* substrate-free Hf0.5Zr0.5O2 film 8 cation layers thick, cut parallel to the (100) plane of the tetragonal P42/nmc crystal, indexed on a 3.6 × 3.6 × 5.2 Å cell, Hf and Zr in alternate planes, with 1 NH3 taken up on each face per 37 Å² cell: r2SCAN+rVV10 (remark: not checked against measurements; it may have no barrier to the lower form; only metastable) d_1,2 (cation layers numbered from the surface, mean of both surfaces) 1.423 Å, d_2,3 (cation layers numbered from the surface, mean of both surfaces) 2.069 Å, d_3,4 (cation layers numbered from the surface, mean of both surfaces) 1.620 Å, d_4,5 (cation layers numbered from the surface, mean of both surfaces) 1.956 Å
* NiSi (Pnma), Br migration by the interstitial mechanism, at rest Br takes a site of Si and pushes that atom out, in the slowest direction, along [001]: RPBE + harmonic transition-state theory on rescaled r2SCAN geometries and vibrations (remark: not checked against measurements; the small cell strains the interstitial, raising its energy; the small cell strains the saddle, raising its energy; one saddle of the network is mostly a move of host atoms, with an assumed prefactor; most of the impurity would be trapped at vacancies, so a measured diffusivity would be lower; reaching this path from the most stable site may cost more) log₁₀[D(100 °C)/(m² s⁻¹)] -34.5, log₁₀[D(400 °C)/(m² s⁻¹)] -22.2, log₁₀[D(800 °C)/(m² s⁻¹)] -16.6, Arrhenius activation energy E_a of diffusion at 400 °C 2.02 eV, log₁₀[D₀/(m² s⁻¹)] at 400 °C -7.0